HSE06 ΔSCF on r2SCAN+rVV10 geometries gives a C atom (bonded to 3 H and Al) of intact adsorbed AlMeCl2 on (101) face of alpha-cristobalite SiO$_2$ carrying 4.9 hydroxyls per square nanometre as single silanols (coverage = 0.61/nm2) (remark: not checked against measurements) a core-level C 1s binding-energy shift (relative to C bonded to 3 H and Al in gaseous AlMeCl2) of -1.37 eV.
PBEsol ΔSCF on r2SCAN+rVV10 geometries gives a C atom (bonded to 2 H, O and C) of intact adsorbed EtOH on fluorinated m-HfO$_2$($\bar{1}$11) at a coverage of 18.3 F atoms nm⁻² (coverage = 0.76/nm2) (remark: not checked against measurements; the surface is metastable, as it has a lower form; a bond of the surface opens) a core-level C 1s binding-energy shift (relative to C bonded to 2 H, O and C in gaseous EtOH) of 0.43 eV.